First-principles data

ordered Hg0.8Zn0.2Se0.2Te0.8 (space group R3m) / r2SCAN+D3(BJ)-ATM / E_f -0.25 eV per atom
Fe5Hf (space group F-43m), under 5 GPa / r2SCAN+SOC / density of electronic states g(E) within roughly 0.2 eV on either side of the Fermi level 0.376 states/eV per atom / largest atomic spin magnetic moment 3.031 Bohr magnetons / maximum magnitude of the site-projected orbital moment 0.044 Bohr magnetons
PtRuTiHfSb2 (space group Cc), uniaxial [010] strain of +2.4%, laterally clamped / hybrid DFT (HSE06) / computed bandgap 1.45 eV
Ti2ZrS4Se2 (space group P3m1), -0.5% biaxial strain in the (0001) plane / r2SCAN+D3(BJ) / density of electronic states g(E) within roughly 0.2 eV on either side of the Fermi level 0.117 states/eV per atom / energy difference ΔE with respect to the unstrained lattice 0.572 meV/atom / avg. in-plane stress (+ = tension) -0.785 GPa
HfTiWN3 (space group I4mm) / hybrid DFT (HSE06) (remark: doubtful: it includes the strain energy of another functional's geometry) / E_f -1.12 eV per atom
ordered Cs0.25Rb0.25K0.5I (space group P2/m) / WC / computed bandgap 3.78 eV
V2MgSe4 (space group C2/m) / DFT (r2SCAN) (remark: doubtful: a missing or small moment may come from starting with too little spin, or none) / lowest zone-centre optic mode frequency (negative when imaginary) 93.80 cm⁻¹
MgCd3S2Se2 (space group R3m), +2% biaxial strain in the (0001) plane / r2SCAN+SOC / cell volume per atom 21.5 A^3/atom
Cu2HgPbS4 (space group I-42m), +2% biaxial strain in the (001) plane / DFT (r2SCAN) / computed bandgap 0.00 eV
BiInO4 (space group P2/c), biaxially strained by +1.5% in the (001) plane / DFT (PBEsol) / cell volume per atom 13.3 A^3/atom
AgNa2LiI4 (space group I-42m) / DFT (r2SCAN) / crystal density 3.563 g/cc / mean distance to the closest neighbouring atom 2.867 Å / lattice parameter a 6.702 Å / c-axis length 13.87 Å / average distance d_avg from Ag to the 4 nearest atoms 2.872 Å / average distance d_avg from Na to the 4 nearest atoms 3.047 Å
ZnAuCsSe2 (space group Cmme), +1.12% shear, axes [001] and [100] / DFT (PBEsol) / lowest zone-centre optic mode frequency (negative when imaginary) 38.32 cm⁻¹ / mean clamped-ion dielectric constant 6.288 / long-wavelength index of refraction (isotropic average) 2.508
SnMg3S4 (space group P4/mmm) / DFT (PBEsol) / bulk modulus B 71 GPa
VMoN2 (space group P-6) / DFT (PBEsol) / elastic stiffness c33 877.2 GPa / elastic stiffness c44 212.4 GPa / Voigt-Reuss-Hill Poisson ratio ν_VRH 0.227 / longitudinal acoustic velocity (polycrystalline average) 9.375 km s⁻¹ / polycrystalline transverse sound velocity 5.572 km s⁻¹ / θD from elastic constants 878.8 K
AuZn (space group R-3m), superlattice with a 1 + 1 repeat / hybrid DFT (HSE06) / computed bandgap 0.00 eV; vs lab value: AuZn (CsCl type, Pm-3m): band gap 0 eV (a metal, no gap)
Al3N2P (space group P3m1), +1.5% shear, axes [0001] and [11-20] / DFT (r2SCAN) / density of electronic states g(E) within roughly 0.4 eV on either side of the Fermi level 0.035 states/eV per atom / energy difference ΔE with respect to the unstrained lattice 0.645 meV/atom / shear stress 1.040 GPa